DFT results

When a Zn atom (bonded to 4 O; 3.81 Å from the defect) at interstitial H (charge -1; as H on metal; nearest metals Zn at 1.7 Å, Zn at 1.7 Å, Ga at 2.8 Å, Zn at 3.4 Å and Ga at 3.5 Å) in amorphous-phase InGaZnO₄ is calculated with r2SCAN meta-GGA (remark: such values missed their lab check; a learned potential made the glass; usually not the lowest form at this charge; includes a lasting rearrangement of the glass), the ⁶⁷Zn NQCC (C_Q) is -17.6 MHz and the η (EFG) is 0.44.